DFT results

InGaSe2 in P3m1 | DFT (LDA) (remark: doubtful: it includes the strain energy of another functional's geometry) | formation energy: -0.47 eV/atom
PdAuIn8 in C222 | DFT-PBEsol (remark: doubtful: it includes the strain energy of another functional's geometry) | formation energy: -0.15 eV/atom
CoNiGeSi3 in R3m | DFT-PBEsol | formation energy: -0.43 eV/atom
MoVC in I-4m2 | PET-OMAD-S (machine-learned potential) | formation energy: -0.26 eV/atom
Tl4Br3Cl in Pm-3m | PW91 | formation energy: -1.18 eV/atom
Ge2SSe in P21/m | DFT (LDA) (remark: doubtful: it includes the strain energy of another functional's geometry) | formation energy: -0.28 eV/atom
beta-ZnP2 in P21/c | PET-MAD-S 1.6 (machine-learned potential) | formation energy: -0.34 eV/atom; vs expt.: ZnP2 (phase not stated): formation enthalpy -101.7 kJ/mol, or -0.3513 eV/atom (298 K, relative to white phosphorus)
Si3C2Ge in Imm2 | PET-OMAD-S (machine-learned potential) | formation energy: 0.07 eV/atom
Nb2TaGe6 in C222 | MACE-MPA-0 (machine-learned potential) | formation energy: -0.32 eV/atom
Hf2ZnMgO6 in R3 | SevenNet-l3i5 (machine-learned potential) | formation energy: -2.91 eV/atom
Ru6ThLaB4 in P6/mmm | DFT-r2SCAN | formation energy: -0.50 eV/atom
AgCuAl3 in P3m1 | PET-MAD-S 1.6 (machine-learned potential) | formation energy: -0.05 eV/atom
Al2CuNi in P4/mmm | DFT (LDA) | formation energy: -0.49 eV/atom
NiAg3In8 in P422 | DFT (LDA) (remark: doubtful: it includes the strain energy of another functional's geometry) | formation energy: -0.01 eV/atom
TiZrS2Se2 in P-3m1 | DFT-r2SCAN (remark: doubtful: it includes the strain energy of another functional's geometry) | formation energy: -1.54 eV/atom
Hg2Cd2MgS2Te3 in Cm | SevenNet-0 (machine-learned potential) | formation energy: -0.48 eV/atom
NbTiZrN3 in Imm2 | DFT-r2SCAN | formation energy: -1.65 eV/atom
CuAuInSb in P3m1 | DFT-PBEsol (remark: doubtful: it includes the strain energy of another functional's geometry) | formation energy: -0.03 eV/atom
Cd2ZnMg3S3Se3 in P31m | rSCAN (remark: doubtful: it includes the strain energy of another functional's geometry) | formation energy: -1.19 eV/atom
Al5Cu2Rh5Nb2 in P4mm | DFT-r2SCAN (remark: doubtful: it includes the strain energy of another functional's geometry) | formation energy: -0.75 eV/atom
Ag3Ca3SbPAs in P-6 | DFT-r2SCAN (remark: doubtful: it includes the strain energy of another functional's geometry) | formation energy: -0.82 eV/atom
Ga2Ta3Sc3N2 in Amm2 | PET-OMAD-S (machine-learned potential) | formation energy: -0.97 eV/atom
FeSeS in Pmn21 | MACE-MPA-0 (machine-learned potential) | formation energy: -0.40 eV/atom
Al6AsP5 in Cm | PET-OMat-S (machine-learned potential) | formation energy: -0.60 eV/atom
LaLu3Te12, sheet | SevenNet-0 (machine-learned potential) | formation energy: -0.93 eV/atom
cubic ruthenium diselenide | DFT-PBEsol | formation energy: -0.49 eV/atom; vs expt.: formation enthalpy -175.3 kJ/mol (298 K)
Al2GaInZn2O8 in C2/m | DFT-PBEsol | formation energy: -2.18 eV/atom
HgCdBeSe3 in P3m1 | DFT-PBEsol | formation energy: -0.42 eV/atom
β-NaFeO2-type lithium selenoindate | PBEsol+D3(BJ) (remark: doubtful: it includes the strain energy of another functional's geometry) | formation energy: -0.78 eV/atom
RuFeCl6 in R3 | DFT (LDA) (remark: doubtful: it includes the strain energy of another functional's geometry) | formation energy: -0.81 eV/atom
Ti2ZrHfO8 in Cm | DFT-PBEsol | formation energy: -3.34 eV/atom
TiZr3HfN5 in Imm2 | DFT-PBEsol | formation energy: -1.94 eV/atom